Calculated properties

Calculations on FeCo4Ni2 (space group R3m) (-1.5% biaxial strain in the (0001) plane, other dimensions held) with MEAM (force field) yield a total energy per atom referenced to zero strain of 7.922 meV atom⁻¹ and an average in-plane stress (tensile positive) of -7.921 GPa.
Calculations on PbGe$_3$SSe$_3$ (space group Cm, no. 8) (-2.25% uniaxial strain along [010], other dimensions held) with MACE-MPA-0 (machine-learned potential) yield a total energy per atom referenced to zero strain of 3.030 meV atom⁻¹ and a uniaxial tensile stress (negative in compression) of -1.774 GPa.
With MACE-MPA-0 (machine-learned potential), we obtain for orthorhombic caesium lead bromide (+2% uniaxial strain along [001], other dimensions held) a total energy per atom referenced to zero strain of 0.879 meV atom⁻¹ and a uniaxial tensile stress (negative in compression) of 0.337 GPa.
With r²SCAN, we obtain for SrCaZnP$_2$ (space group Cmc2$_1$, no. 36) (-3% biaxial strain in the (001) plane) a total energy per atom referenced to zero strain of 16.40 meV atom⁻¹ and an average in-plane stress (tensile positive) of -3.807 GPa.